Computed values

r2SCAN with semicore states run on amorphous InGaZnO4 cooled from the melt at 3 K/ps, In atom (bonded to 6 O at 2.08 to 2.41 Å), melt-quench model no. 7, without defects (remark: such values missed their lab check, which had only other elements; a learned potential made the glass) finished: ¹¹⁵In C_Q = -90 MHz